Simulation summary

At the PBE0-D3(BJ)/SMD//B3LYP-D4 level, the aqueous oxidation of the Si-Si bond of Si(OSiH3)(SiH3)2-SiH3 (a cluster model of silicon under its native oxide) by peracetic acid (with 3 extra water molecules treated explicitly, 1 mol L⁻¹ etchant, oxidation via a multistep mechanism) (remark: this method missed its lab check; the change with temperature is unreliable) shows a log10 of the Eyring rate per bond in s⁻¹ (80 °C, 1 mol/L of etchant) of -1.9.
According to LC-ωPBE-D3(BJ)/SMD//B3LYP-D4, HF-mediated Si–O bond cleavage of SiH3-OH in water (microsolvated by 3 extra waters, 1 mol/L etchant, associative route) (remark: this method missed its lab check; the change with temperature is unreliable) has a log10 of the Eyring rate per bond in s⁻¹ (80 °C, 1 mol/L of etchant) of 3.7.
At the ωB97M-V/C-PCM//B3LYP-D4 level, Si–O bond cleavage by H3PO4 in the low-k organosilicate cluster model Si(CH3)(OH)2-OSi(OH)3 in aqueous solution (microsolvated by 3 extra waters, 1 mol/L etchant, associative route) (remark: this method missed its lab check; the change with temperature is unreliable) shows a log10 of the Eyring rate per bond in s⁻¹ (80 °C, 1 mol/L of etchant) of -2.2 and a log10 of the Eyring rate per bond in s⁻¹ (160 °C, 1 mol/L of etchant) of -1.6.
At the PBE0-D3(BJ)/SMD//B3LYP-D4 level, the reaction of aqueous HF2⁻ with the arsenic-doped oxide model cluster SiF3-OAs(OH)2 that breaks the Si–O bond (microsolvated by 3 extra waters, 1 mol/L etchant, associative route) (remark: this method missed its lab check; the change with temperature is unreliable) shows a log10 of the Eyring rate per bond in s⁻¹ (80 °C, 1 mol/L of etchant) of 5.9.
At the PBE0-D3(BJ)/SMD//B3LYP-D4 level, the cleavage of the Ge–O bond by aqueous OH⁻ in the Ge(OH)F2-OGe(OH)3 cluster model of GeO2 (microsolvated by 3 extra waters, 1 mol/L etchant, associative route) (remark: this method missed its lab check; the change with temperature is unreliable) shows a log10 of the Eyring rate per bond in s⁻¹ (80 °C, 1 mol/L of etchant) of 4.1.
According to ωB97M-V/C-PCM//B3LYP-D4, the oxidation of the Ge–Si bond in the SiGe cluster model GeH(SiH3)(OH)-SiH3 by H2O2 in aqueous solution (with 3 extra water molecules treated explicitly, 1 mol L⁻¹ etchant, oxidation via a multistep mechanism) (remark: this method missed its lab check; the change with temperature is unreliable; ωB97M-V's barriers for Ge and SiGe are far above those from measured etch rates) has a log10 of the Eyring rate per bond in s⁻¹ (80 °C, 1 mol/L of etchant) of -1.2.
According to PBE0-D3(BJ)/SMD//B3LYP-D4, the aqueous cleavage of the Si-O bond of Si(OH)3-OCH3 (a cluster model of deposited SiO2) by OH⁻ (microsolvated by 3 extra waters, 1 mol/L etchant, associative route) (remark: this method missed its lab check; the change with temperature is unreliable) has a log10 of the Eyring rate per bond in s⁻¹ (80 °C, 1 mol/L of etchant) of 4.9.
According to PBE0-D3(BJ)/SMD//B3LYP-D4, Si(GeH3)3-H + H2O (aqueous Si-H cleavage, SiGe cluster model) (in neat water with 3 additional explicit waters, associative route) (remark: this method missed its lab check; the change with temperature is unreliable) has a log10 of the Eyring rate per bond in s⁻¹ (80 °C, in pure water) of -7.9 and a log10 of the Eyring rate per bond in s⁻¹ (160 °C, in pure water) of -5.6.
According to PBE0-D3(BJ)/SMD//B3LYP-D4, Si–N bond scission in aqueous Si(CH3)(NH2)2-NHSiH3, a molecular model of SiCN, by H2O with the aid of H3PO4 (microsolvated by 3 extra waters, 1 mol/L etchant, associative route) (remark: this method missed its lab check; the change with temperature is unreliable; probably overstates the barrier, as another protonated group would leave first; ωB97M-V's Si-N barriers are far below those from measured etch rates) has a log10 of the Eyring rate per bond in s⁻¹ (80 °C, 1 mol/L of etchant) of 6.4 and a log10 of the Eyring rate per bond in s⁻¹ (160 °C, 1 mol/L of etchant) of 7.5.
According to r2SCAN-D4/SMD//B3LYP-D4, the neutral hydrolysis of the Si-O bond in the silicon oxynitride cluster model Si(NH2)3-OSiH3 in water (in neat water with 3 additional explicit waters, associative route) (remark: this method missed its lab check; the change with temperature is unreliable; probably overstates the barrier, as another protonated group would leave first) has a log10 of the Eyring rate per bond in s⁻¹ (80 °C, in pure water) of 1.6 and a log10 of the Eyring rate per bond in s⁻¹ (160 °C, in pure water) of 3.4.
According to ωB97M-V/C-PCM//B3LYP-D4, the cleavage of the P–F bond of [PH(O)2-F]⁻ by OH⁻ in water (3 additional explicit water molecules, 1 M etchant, direct pathway without adduct formation) (remark: this method missed its lab check; the change with temperature is unreliable; continuum solvation is poor at so high a charge) has a log10 of the Eyring rate per bond in s⁻¹ (80 °C, 1 mol/L of etchant) of -1.5.
According to r2SCAN-D4/SMD//B3LYP-D4, neutral Ga–P bond hydrolysis in GaCl2(H2O)–PH2 (GaP cluster model) in water (extra explicit H2O: 3, medium: pure water, reaction: hydrolysis) (remark: this method missed its lab check; the change with temperature is unreliable; the metal has fewer neighbors than in many solids, so may react far more easily than its film; the metal may hold too few waters; ωB97M-V's barriers on metals are below measured ones) has a log10 of the Eyring rate per bond in s⁻¹ (80 °C, in pure water) of 5.9 and a log10 of the Eyring rate per bond in s⁻¹ (160 °C, in pure water) of 6.0.
According to LC-ωPBE-D3(BJ)/SMD//B3LYP-D4, the H2PO4⁻-induced splitting of the Si–N bond of the water-solvated silicon nitride cluster Si(NHSiH3)2F-NHSiH3 (microsolvated by 3 extra waters, 1 mol/L etchant, associative route) (remark: this method missed its lab check; the change with temperature is unreliable; ωB97M-V's Si-N barriers are far below those from measured etch rates) has a log10 of the Eyring rate per bond in s⁻¹ (80 °C, 1 mol/L of etchant) of 5.6 and a log10 of the Eyring rate per bond in s⁻¹ (160 °C, 1 mol/L of etchant) of 5.0.
At the ωB97M-V/C-PCM//B3LYP-D4 level, the aqueous oxidation of the Si-H bond of SiH-H on an edge of a ten-atom cage cut from silicon and capped with H, as on a (100) face (a cluster model of silicon) by peracetic acid (with 3 extra water molecules treated explicitly, 1 mol L⁻¹ etchant, oxidation via a multistep mechanism) (remark: this method missed its lab check; the change with temperature is unreliable) shows a log10 of the Eyring rate per bond in s⁻¹ (80 °C, 1 mol/L of etchant) of -10.8.
At the r2SCAN-D4/SMD//B3LYP-D4 level, Mo–O bond cleavage in MoO2(OH)-OMoO2OH (a cluster model of MoO3) by NH3 in aqueous solution (with 3 extra explicit water molecules and 1 M etchant, route where the new group first attaches to the metal) (remark: this method missed its lab check; the change with temperature is unreliable; the metal has fewer neighbors than in many solids, so may react far more easily than its film; the metal may hold too few waters; ωB97M-V's barriers on metals are below measured ones; forms with a further bridge, which can be much lower, were left out) shows a log10 of the Eyring rate per bond in s⁻¹ (80 °C, 1 mol/L of etchant) of 1.8.
According to r2SCAN-D4/SMD//B3LYP-D4, the oxidation of a model Si(100) site by H2O2 in water (Si-Si bond of SiH(OH)-Si, edge of a Si10 cage with H caps) (with 3 extra water molecules treated explicitly, 1 mol L⁻¹ etchant, oxidation via a multistep mechanism) (remark: this method missed its lab check; the change with temperature is unreliable) has a log10 of the Eyring rate per bond in s⁻¹ (80 °C, 1 mol/L of etchant) of 2.0.
According to PBE0-D3(BJ)/SMD//B3LYP-D4, the reaction in which H2PO4⁻ helps water split the Si–N bond of the silicon nitride model fragment Si(NH2)2F-NHSiH3 in an aqueous medium (microsolvated by 3 extra waters, 1 mol/L etchant, associative route) (remark: this method missed its lab check; the change with temperature is unreliable; ωB97M-V's Si-N barriers are far below those from measured etch rates) has a log10 of the Eyring rate per bond in s⁻¹ (80 °C, 1 mol/L of etchant) of 6.2 and a log10 of the Eyring rate per bond in s⁻¹ (160 °C, 1 mol/L of etchant) of 5.5.
According to r2SCAN-D4/SMD//B3LYP-D4, the aqueous cleavage of the Hf-O bond of Hf(OH)3-OZr(OH)3 (a cluster model of doped or mixed HfO2) by OH⁻ (hydrolytic pathway, 1 M etchant, 3 added explicit waters) (remark: this method missed its lab check; the change with temperature is unreliable; the metal has fewer neighbors than in many solids, so may react far more easily than its film; the metal may hold too few waters; ωB97M-V's barriers on metals are below measured ones; forms with a further bridge, which can be much lower, were left out) has a log10 of the Eyring rate per bond in s⁻¹ (80 °C, 1 mol/L of etchant) of 6.1.
At the DLPNO-CCSD(T)/CBS//B3LYP-D4 plus ωB97M-V/SMD solvation level, aqueous-phase Si–H bond breaking induced by OH⁻ in the Si(GeH3)F2–H cluster representing SiGe (microsolvated by 3 extra waters, 1 mol/L etchant, associative route) (remark: this method missed its lab check; the change with temperature is unreliable; another path, with a much lower barrier, may be taken instead) shows a log10 of the Eyring rate per bond in s⁻¹ (80 °C, 1 mol/L of etchant) of 0.9.
According to PBE0-D3(BJ)/SMD//B3LYP-D4, the aqueous cleavage of the P-O bond of PO(OH)2-OPO(OH)2 (a cluster model of phosphosilicate glass) by water (helped by H3PO4) (3 additional explicit water molecules, 1 M etchant, direct pathway without adduct formation) (remark: this method missed its lab check; the change with temperature is unreliable) has a log10 of the Eyring rate per bond in s⁻¹ (80 °C, 1 mol/L of etchant) of -5.4 and a log10 of the Eyring rate per bond in s⁻¹ (160 °C, 1 mol/L of etchant) of -1.9.
According to ωB97M-V/C-PCM//B3LYP-D4, Si–Si bond scission by OH⁻ in water for the silicon model cluster Si(OH)3–SiH3 (microsolvated by 3 extra waters, 1 mol/L etchant, associative route) (remark: this method missed its lab check; the change with temperature is unreliable) has a log10 of the Eyring rate per bond in s⁻¹ (80 °C, 1 mol/L of etchant) of 5.7.
According to r2SCAN-D4/SMD//B3LYP-D4, the aqueous cleavage of the B-O bond of B(OH)2-OSi(OH)3 (a cluster model of borosilicate glass) by H2F3⁻ (3 further explicit waters, etchant at 1 mol/L, associative path) (remark: this method missed its lab check; the change with temperature is unreliable) has a log10 of the Eyring rate per bond in s⁻¹ (80 °C, 1 mol/L of etchant) of 7.6.
According to r2SCAN-D4/SMD//B3LYP-D4, Ga–O bond cleavage in GaF2(H2O)-OGa(OH)2(H2O) (a cluster model of Ga2O3) by HCl in aqueous solution (microsolvated by 3 additional H2O, c(preassociated etchant) = 1 mol/L, entering ligand first adds to the metal center) (remark: this method missed its lab check; the change with temperature is unreliable; the metal has fewer neighbors than in many solids, so may react far more easily than its film; the metal may hold too few waters; ωB97M-V's barriers on metals are below measured ones; forms with a further bridge, which can be much lower, were left out) has a log10 of the Eyring rate per bond in s⁻¹ (80 °C, 1 mol/L of preassociated etchant) of 7.2.
At the ωB97M-V/C-PCM//B3LYP-D4 level, HF-induced Ge-H cleavage in GeH(GeH3)(OH)-H (Ge cluster model, aqueous) (3 additional explicit water molecules, 1 M etchant, direct pathway without adduct formation) (remark: this method missed its lab check; the change with temperature is unreliable; ωB97M-V's barriers for Ge and SiGe are far above those from measured etch rates) shows a log10 of the Eyring rate per bond in s⁻¹ (80 °C, 1 mol/L of etchant) of -7.1.